Within r2SCAN+rVV10, AuS2O6F2 (space group P-1) is found to have a C45 of 4.7 GPa, a C46 of -1.5 GPa and a C56 of 4.4 GPa.